Simulation summary

Calculations on SiN2 [Pa-3] with PET-OMAD-S (machine-learned potential) (remark: without LO-TO splitting) yield a highest-frequency Γ mode without LO–TO splitting of 1079 1/cm. With DFT-r2SCAN, we obtain for SnPbScI7 [Cm] (remark: without LO-TO splitting) a highest-frequency Γ mode without LO–TO splitting of 227 1/cm. With LDA+SOC, we obtain for Sn2In2Te5 [P-3m1] a DOS within ~0.2 eV of EF of 0.280 states/eV per atom. With DFT (LDA), we obtain for ScTiNi4Al2 [P4/mmm] an atomic volume of 12 Å³/atom.